DFT results

* CsBaClBr2 [#123], in the CsPbClBr2 lattice: DFT-PBE mean distance to the nearest neighbour 3.173 Å, mean distance from the Ba site to its 6 nearest neighbours 2.957 Å
* VO2 [P21/c], on the lattice of ZrO2: DFT-PBE mean distance to the nearest neighbour 1.795 Å, mean distance from the V site to its 7 nearest neighbours 2.228 Å